Simulation summary

* Chevrel phase LiMo6S8: r2SCAN width of the hyperbolic range of photon energy 0.00 eV, chroma C* 4, lightness L* 69, redness a* 2, yellowness b* -3, least plasma energy over polarisations 1.70 eV
* SrSiP2 (space group I-42d): r²SCAN+rVV10 bulk modulus 62 GPa
* RbNa2Ag3P2 (space group R-3m), temperature: 300: Boltzmann equation in PET-MAD (on a structure that the potential relaxed and DFT didn't) free path beyond which half of the heat is carried at 300 K by the Boltzmann equation in a learned potential 6.9 nm
* sodium fluoborate (space group I-4): r²SCAN+rVV10 magnetic moment 0.0 μB per atom
* MgIrSn (space group F-43m): r2SCAN mean linear thermal expansion at 300 K in the full quasi-harmonic approximation by r2SCAN 9.7 10⁻⁶/K, share of the positive part of the expansion at 300 K that modes with a negative Grüneisen parameter cancel, by r2SCAN 0.0 %
* Hf5Te4 (space group I4/m): r²SCAN+rVV10 formation energy -0.7 eV per atom
* LiPd2Ga3 (space group P-3m1): r²SCAN, quasi-harmonic to first order mean linear thermal expansion at 300 K by r2SCAN 20.1 10⁻⁶/K, mean Grüneisen parameter at 300 K by r2SCAN 2.42, thermal pressure coefficient at 300 K by r2SCAN 6.53 MPa/K
* NaYZnSe3 (space group Cmcm): r²SCAN+rVV10 electron effective mass 0.57 electron masses
* Rb2YInCl6 (space group P21/c): HSE06+D3 formation energy -2.2 eV per atom
* Y2CBr2 (space group P-3m1): r²SCAN+rVV10 formation energy -1.6 eV per atom
* KGa3 (space group I-4m2): r²SCAN with independent particles and r²SCAN's gap, where absorption reaches 1 per μm (remark: by direct transitions alone, 0.11 eV above the indirect gap) photon energy at which absorption reaches 1 per μm 0.53 eV
* dimagnesium titanate (space group Pnma): r2SCAN density 3.41 g/cm³, energy above competing phases 68 meV/atom, cohesive energy 5.88 eV/atom; vs observed: Mg2TiO4 (cubic, Fd-3m): density 3520 kg/m³
* Ti(SCN)2Cl2 (space group P-1): r²SCAN+D4 density 2.14 g/cm³, energy above competing phases 224 meV/atom
* InSnF3 (space group P21/c): r²SCAN with independent particles and HSE06's gap, at 589 nm birefringence at 589 nm, if that lies below the direct gap 0.412, refractive index at 589 nm, if that lies below the direct gap 2.18
* Cs3Tl4Ca2Cl11 (space group Imm2): r²SCAN+rVV10 calculated band gap 3.6 eV
* BaEr2Si3O10 (space group P21/m): r2SCAN static dielectric constant 10